Simulation summary

We ran r²SCAN on Cu₂Au₈Sn [Cmmm] and found that its atomic volume is 17 Å3/atom.
When CaBi₂Cu₂O₄Se₂ [I4/mmm] is calculated with r2SCAN+rVV10, the calculated band gap including spin-orbit coupling is 0.00 eV.
When Hf₄Co₃Rh [R-3m] is calculated with r²SCAN, the mean Hf Bader volume is 13.9 Å^3, the mean Co Bader volume is 17.4 Å^3 and the mean Rh Bader volume is 22.5 Å^3.
When ZrRhSi₃ [Cmmm] is calculated with r²SCAN, the lightness (L*) is 76, the a* is -1, the CIE 1976 b* coordinate is 2 and the colour coordinate C* (CIELAB) is 2.
When MgAgInSn [Cm] is calculated with r²SCAN, the electric field gradient (EFG) Vzz at magnesium nuclei is -0.67 ×10²¹ V/m², the electric field gradient asymmetry η at the magnesium nucleus is 0.18, the unsigned quadrupole coupling constant (QCC) of Mg is 3.20 MHz, the position of the highest-frequency peak in the magnesium NQR spectrum is 0.955 MHz, the electric field gradient (EFG) Vzz at silver nuclei is -2.05 ×10²¹ V/m² and the electric field gradient asymmetry η at the silver nucleus is 0.26.
We ran r²SCAN on AgZn₂WO₆ [P2₁/c] and found that its 2p orbital population per O atom (occupied states) is 5.0 and its normalized first moment of the occupied O 2p projected density of states about the VBM is -3.24 eV.
We ran r²SCAN on Ba₂Ir₂Ga₅ [P4/mmm] and found that its plasma frequency is 2.72 eV, its Fermi velocity vF (rms) is 3.78 ×10⁵ m/s, its electrical resistivity times electron MFP is 29.0 ×10⁻¹⁶ Ω m², its smallest principal plasma frequency is 1.61 eV, its highest plasma frequency ωp in any direction is 3.13 eV and its electrical resistivity times electron mean free path (ρ·λ) for transport along the best axis is 23.6 ×10⁻¹⁶ Ω m².
We ran HSE06 on Ba6PSe2I3 [C2/m] and found that its calculated band gap including spin-orbit coupling is 0.00 eV.
When Sc5HfAu6 [Immm] is calculated with r²SCAN, the N(EF) including spin-orbit coupling is 0.61 per eV per atom.
We ran r2SCAN+rVV10 on rubidium germanium iodide [Pnma] and found that its mean Rb Bader volume is 29.0 Å^3, its mean Ge Bader volume is 19.8 Å^3 and its mean I Bader volume is 47.1 Å^3.
We ran r²SCAN on SrRh2SiP [I4mm] and found that its ρλ along the worst axis is 17.6 ×10⁻¹⁶ Ω m².
We ran r²SCAN on Zn₄B₆O₁₂Se [I-43m] and found that its electric field gradient (EFG) Vzz at selenium nuclei is 0.00 ×10²¹ V/m².
When monoclinic CoGe [C2/m] is calculated with r²SCAN, the N_3d(EF) of Co in states/(eV·Co atom) is 0.72, the N_4s(EF) of Ge in states/(eV·Ge atom) is 0.026 and the N_4p(EF) of Ge in states/(eV·Ge atom) is 0.18.
When Y2Ga5Al [I4/mmm] is calculated with r²SCAN, the formation energy per atom is -0.5 eV/atom.
When Ni2PdGe2 [Pm] is calculated with r²SCAN, the N_3d(EF) of Ni in states/(eV·Ni atom) is 0.48, the N_4d(EF) of Pd in states/(eV·Pd atom) is 0.27, the N_4s(EF) of Ge in states/(eV·Ge atom) is 0.057 and the N_4p(EF) of Ge in states/(eV·Ge atom) is 0.32.
We ran r²SCAN on Au6Zn2Ga [C2/m] and found that its lightness (L*) is 89, its a* is 0.00, its CIE 1976 b* coordinate is 7 and its colour coordinate C* (CIELAB) is 7.
We ran r2SCAN+rVV10 on CaAu₂F₁₂ [C2] and found that its energy above hull (E_hull) is 0.0 meV per atom, its cohesive energy is 3.06 eV/atom, its mass per unit volume is 5.24 g/cm³ and its formation energy with SOC is -1.729 eV/atom.
We ran r2SCAN+rVV10 on K₃Cu₃Ta₂Se₈ [C2/c] and found that its normalized first moment of the occupied Se 4p projected density of states about the VBM is -2.62 eV.
We ran r²SCAN on LaMg₂Al [F-43m] and found that its real part of the dielectric function at 633 nm is 14 and its absorptive part ε2 of the complex permittivity for 633 nm light is 34.
When La₅NiGe₂ [Pbam] is calculated with r²SCAN, the plasma frequency is 1.75 eV, the Fermi velocity vF (rms) is 2.62 ×10⁵ m/s, the electrical resistivity times electron MFP is 44.3 ×10⁻¹⁶ Ω m², the smallest principal plasma frequency is 1.07 eV, the highest plasma frequency ωp in any direction is 2.62 eV and the electrical resistivity times electron mean free path (ρ·λ) for transport along the best axis is 21.2 ×10⁻¹⁶ Ω m².
We ran r2SCAN+rVV10 on C20H8CoN6S8 [P-1] and found that its net magnetic moment μ is 0.0 Bohr magnetons per atom.
When AgPbF₆ [P-1] is calculated with r²SCAN, the atomic volume is 15 Å3/atom.
When A15 Ta₃Sb is calculated with r²SCAN, the electric field gradient (EFG) Vzz at tantalum nuclei is -10.5 ×10²¹ V/m², the electric field gradient asymmetry η at the tantalum nucleus is 0.00, the unsigned quadrupole coupling constant (QCC) of Ta is 802 MHz, the position of the highest-frequency peak in the tantalum NQR spectrum is 172 MHz and the electric field gradient (EFG) Vzz at antimony nuclei is 0.00 ×10²¹ V/m².
When Pt₂CuGe₄ [R-3m] is calculated with r²SCAN, the C_abs/V of a small sphere in water (400–700 nm) is 15 μm²/μm³ and the C_abs/V of a small sphere in water (700–1350 nm) is 3.7 μm²/μm³.